DFT results

| Compound | Symmetry | Case | Method | Energy relative to the unstrained cell [meV/atom] | Mean in-plane stress, positive in tension [GPa] |
|---|---|---|---|---|---|
| InScAl2O6 | P21/c | -0.5% biaxial strain in the (001) plane | GGA-PBE | 0.429 | -1.271 |